DFT results

compound, case, functional, remark, ΔE_ads (negative means binding) [eV]
isobutene adsorbed on α-cristobalite SiO2(101) with 4.9 single silanols per nm², "molecular adsorption, coverage 0.61 nm⁻²", r²SCAN+rVV10, this method missed its lab check, -0.53